{"compound": "rutile TiO2", "space_group": "#136", "system": "complex of hydrogen in an interstitial position and a substitutional gallium impurity at the titanium site, charge -1, spin 1/2, about C1 symmetry, nucleus: Ti with 6 O at 1.86 to 2.05 Å, 2.88 Å from the atom with the most spin", "method": "HSE06", "remark": "not checked against measurements", "C_Q(⁴⁷Ti) [MHz]": 19.9, "asymmetry parameter of the electric-field-gradient (EFG) tensor": 0.18}
{"compound": "polar orthorhombic HfO2", "space_group": "#29", "system": "complex of a substitutional titanium impurity at the hafnium site and a substitutional aluminum impurity at the hafnium site, charge 0, spin 1/2, about C1 symmetry, nucleus: Ti with 7 O at 1.84 to 2.70 Å, part of the defect, 2.7 Å from the atom with the most spin", "method": "PBEsol on HSE06 geometries", "remark": "not checked against measurements; a lower, rearranged state exists; the electron may be partly the host's own", "C_Q(⁴⁷Ti) [MHz]": 43.4}
{"compound": "tetragonal SrTiO3", "space_group": "I4/mcm", "system": "Mo on Ti's site, charge +1, spin 1/2, about C1 symmetry, nucleus: Ti with 6 O at 1.89 to 2.02 Å, 3.92 Å from the atom with the most spin", "method": "PBEsol on HSE06 geometries", "remark": "not checked against measurements; some of the distortion may be the host's own", "C_Q(⁴⁷Ti) [MHz]": 4.45}